DFT results

With OFR2, we obtain for Pd₃AuCu₄Sn₄ (space group No. 107) (remark: doubtful: it includes the strain energy of another functional's geometry) a formation enthalpy of -0.2 eV per atom.
Calculations on a Ni-on-Si substitution (9-fold site) in Ta₅Si₃ (space group No. 69) (site fraction 1/12) with DFT-PBEsol (remark: doubtful) yield a substitutional energy of 0.7 eV.